First-principles data

r2SCAN molecular dynamics predicts that the recoil ejection of OH from the surface of a-SiO2 with 2.1 OSiMe3 nm⁻² and 2.1 OH nm⁻² (OH recoiling as a unit along the outward normal, bound to the surface by 1 O–Si bond, its O initially 4.09 Å below the uppermost atom, 1.45 nm² supercell at 0 K) (remark: not checked against measurements; may be off, as the trajectory didn't conserve energy well; a learned potential made the glass) has an estimated outward translational kinetic energy of emitted OH far from the surface, given a recoil of 8.33 eV of 0.22 eV.